formula  system  theory  remark  result
a rearranged form of bare β-Si3N4(0001), after replacing 4.0 N per nm² by 3 F each  1.50 nm² cell  r2SCAN+rVV10  a rebuilt layer, which a real surface needn't reach; from a provisional projection  mean ICOHP in the starting surface of the silicon–nitrogen back bonds that remain intact, surface Si subsequently bonded to 1 added F -8.07 eV; post-modification mean ICOHP of surviving back bonds to N at surface Si bonded to 1 added F -8.28 eV
clean (10-10) surface of AlN following HF adsorption to a coverage of 4.3 molecules/nm²  0.93 nm² cell  r2SCAN+rVV10  from a provisional projection  mean ICOHP in the starting surface of the aluminum–nitrogen back bonds that remain intact, surface Al subsequently bonded to 1 added F -6.41 eV; post-modification mean ICOHP of surviving back bonds to N at surface Al bonded to 1 added F -5.46 eV